{"formula": "hydroxylated monoclinic HfO2(-111), with 2.3 terminal OH and 2.3 bridging OH per nm²", "case": "surface Hf atom (bonded to 7 O; 1.6 Å below the adsorbate-free surface's top heavy atom) beside intact adsorbed GeCl4, coverage 0.76 per nm²", "xc": "r²SCAN ΔSCF on r²SCAN+rVV10 geometries", "remark": "its lab check passed, but had no case like this; its calibration, in a metal, may not carry over; at best metastable, as a reacted form is lower; less sure for a transition metal in a compound", "Hf 4f7/2 core-level binding energy (CLBE, from the surface's pre-adsorption vacuum level, aligned to one measured peak) [eV]": 21.57}
{"formula": "alpha-cristobalite SiO₂ (101) surface, single silanol coverage 4.9 /nm²", "case": "reaction O-Co(iPr-amd)* + H2S → O-Co(SH)* + HiPr-amd (co-reactant's ligand exchange; following O-H* + Co(iPr-amd)2 → O-Co(iPr-amd)* + HiPr-amd; the grafted Co is bonded to one O and one OH of the surface; iPr-amd = N,N'-diisopropylacetamidinato), surface cell area 1.63 nm²", "xc": "ωB97M-V//r²SCAN+rVV10", "remark": "r2SCAN+rVV10 missed its lab check on barriers; the reference surface isn't in its lowest form; the reference surface relaxed to a lower form", "activation energy from the adsorbed state [eV]": 0.23, "apparent barrier referenced to separated reactants [eV]": -0.21, "Ea,rev (from adsorbed products) [eV]": 0.69, "maximum uphill energy along the full pathway through desorption, from any state to any later one [eV]": 1.32}